First-principles data

r²SCAN+rVV10 with HSE06 band edges run on monolayer PtTe2 on RuO2(110) (remark: this method failed a lab check: a barrier's change between two contacts, against spectra) finished: φBn = 0.833 eV, φBp = -0.182 eV
a dielectric-dependent hybrid with spin–orbit coupling run on Ca0.5Ba0.5HfO3/BaTi0.25Zr0.75O3 interface, coherently strained to (001)-oriented BaTi0.25Zr0.75O3 finished: valence-band edge of Ca0.5Ba0.5HfO3 above that of BaTi0.25Zr0.75O3 = -0.334 eV, calculated energy gap of Ca0.5Ba0.5HfO3 = 6.073 eV, calculated energy gap of BaTi0.25Zr0.75O3 = 4.255 eV
r²SCAN+rVV10 with HSE06 band edges run on SiTe2(01-11) contact on CaH2(011) (remark: this method failed a lab check: a barrier's change between two metals on one substrate) finished: φBn = 2.51 eV, φBp = 1.62 eV
r²SCAN+rVV10 with HSE06 band edges run on tetragonal GeO2(100)/hexagonal Si3N4(11-20) junction finished: valence-band edge of GeO2 above that of Si3N4 = -0.11 eV, conduction-band edge of GeO2 above that of Si3N4 = -2.15 eV